Task: estimate the DFT (PBEsol) result for 1L Ga<sub>2</sub>Se<sub>2</sub>Te (α-In<sub>2</sub>Se<sub>3</sub> prototype, bottom→top Se-Ga-Se-Ga-Te) (polar phase with the 4-coordinated metal on the bottom, coherent switching, fixed cell) (remark: not checked against measurements; rough, as the gap is nearly or fully closed; the gap closes away from the polar form, so it's sensitive to the k-mesh).
Answer: polar-to-reversed switching barrier 83.33 meV per 5-atom cell and back-switching barrier from the reversed form 55.05 meV per 5-atom cell

Q: What does DFT (LDA) give for an α-In2Se3-type monolayer of Al2Se2Te (Se-Al-Se-Al-Te from the bottom) (the polar form is the one with its fourfold metal below, uniform polarization reversal at fixed lattice) (remark: not checked against measurements; the gap closes away from the polar form, so it's sensitive to the k-mesh)?
A: The polar-to-reversed switching barrier is 162.03 meV per 5-atom cell and the back-switching barrier from the reversed form is 79.90 meV per 5-atom cell.